DFT results

Crystal  System  Method  Bond length from Ru to the ligand's O [Å]  Shortest bond length from Ru to water [Å]  Longest bond length from Ru to water [Å]
aqueous [Ru(NO3)2(H2O)4]  octahedral, singlet, ligand bound by 2 O; ligand, in any protonation state: nitrate  B3LYP-D4/C-PCM with no outer waters  2.070  2.131  2.139